Crystal	Symmetry	Case	Method	Remark	Result
MgMn2Te4	I41/amd	neutral Mn-on-Mg antisite, 28-atom cell	PBEsol+DMFT	-	largest screened d-shell local moment in the paramagnetic phase 4.069 μB; largest instantaneous d-shell moment m_inst 4.150 μB
In7NP6	Imm2	neutral P-on-In antisite (site 4 of 4), 28-atom cell, from the pure elements	vdW-DF-C09	doubtful: it includes the strain energy of another functional's geometry	energy of formation 1.4 eV
Ag2 Ga2 I1 Mg2 Se5	Cc	distant pair	r²SCAN+SOC	doubtful: it includes the strain energy of another functional's geometry	defect–defect interaction energy (negative if attractive) -0.025 eV
Ag6 Al1 Ga1	P4/mmm	Li substitutional on Ag (next to 8 Ag and 4 Ga), 1 out of 24	r²SCAN	-	density of states N(E) averaged over approximately EF ± 0.4 eV 0.282 states/eV per atom
As2 In5 Sb3(1 0 0)	Imm2	9.0 Å thick film	HSE06	-	electron affinity 3.7 eV
Zn2SSe	Pmm2	P substituting for S (site 1 of 3), 1 in 6	HSE06	-	theoretical HOMO-LUMO energy gap ΔEHL 0.000 eV
HoVO4	I41/a	(001) surface, 11.1 Å film	HSE12s	-	magnetic moment per atom 0.7 μB/atom
Sr2MgIn2	P4/mbm	(100) surface, 11.9 Å film	r²SCAN	-	workfunction 2.5 eV
Ba1 Ga3 Pt1	I4mm	-	optB88-vdW	-	density of states N(E) averaged over approximately EF ± 0.2 eV 0.489 states/eV per atom
tetragonal In₂S₃	-	As substitutional on S (site 1 of 3), 1 out of 24	MACE-MPA-0 (machine-learned potential)	-	substitution energy E_sub 1.5 eV
Ag2 Ba2 Sr1	P4/mbm	neutral Ag vacancy, relative to the pure elements, supercell of 30 atoms	SevenNet-l3i5 (machine-learned potential)	-	energy of formation 0.7 eV
Mn2B	Fddd	-	r²SCAN+rVV10	-	density of states N(E) averaged over approximately EF ± 0.4 eV 0.926 states/eV per atom
Co2 Ni1 Ta1	R3̄m	-	HSE06	-	theoretical electronic band gap 0.0 eV
Al3 As2 In2 P3	Cm	-	SevenNet-l3i5 (machine-learned potential)	-	formation enthalpy -0.4 eV/atom
Ag2 Cu1 Sn1	P4/mmm	-	LDA	-	density of states N(E) averaged over approximately EF ± 0.4 eV 0.302 states/eV per atom
Heusler TiCo2Al	Fm-3m	Ta substituting for Co, 25% Ta	LDA	-	density of states N(E) averaged over approximately EF ± 0.4 eV 0.938 states/eV per atom; total magnetization of the cell 0.000 μB; largest local magnetic moment (spin contribution) 0.000 μB